Calculated properties

DFT (LDA) run on HfSi3C4 (space group P-4m2) (remark: doubtful: it includes the strain energy of another functional's geometry) finished: E_form = -0.1 eV per atom